Simulation summary

SmYCo [Immm], -0.5% biaxial strain in the (100) plane / PBEsol (remark: doubtful) / length of lattice vector a: 3.688 angstrom / length of lattice vector b: 6.790 angstrom / lattice parameter c: 11.62 angstrom / mass per unit volume: 6.808 g/cm^3 / average distance from each atom to its closest neighbor: 2.602 angstrom / shortest Y–neighbor distance in the first coordination shell: 2.754 angstrom
GeS [Imma], at 1.5 GPa / r²SCAN+D3(BJ) / length of lattice vector a: 3.405 angstrom / length of lattice vector b: 4.056 angstrom / lattice parameter c: 14.20 angstrom / mass per unit volume: 3.547 g/cm^3 / average distance from each atom to its closest neighbor: 2.227 angstrom / shortest Ge–neighbor distance in the first coordination shell: 2.227 angstrom; vs experiment: GeS (amorphous) at ambient pressure: density 3.31 g/cm³ (red-brown form, specific gravity)